Simulation summary

Ba4ZnO (Cmcm), (110) surface; PET-MAD; ΔE<sub>ads</sub> of undissociated NH<sub>3</sub> (relaxed and computed with an ML potential) -0.71 eV